First-principles data

According to r2SCAN+rVV10, a neutral S vacancy (site 1 of 4) in Zr2NbMoS8 in Imm2 (24-atom cell, from the pure elements) has a formation energy of 3.04 eV. At the r²SCAN level, a N atom occupying a C lattice site (next to 3 Nb and 3 Zr) in trigonal ZrNb3Al2C2 in P3m1 (1 in every 8 substituted) shows a lattice parameter a of 3.141 angstrom, a lattice parameter c of 14.13 angstrom, a mean dopant–neighbour distance over the 6 closest atoms of 2.218 angstrom and a ΔV_atom/V_atom of -0.514 %.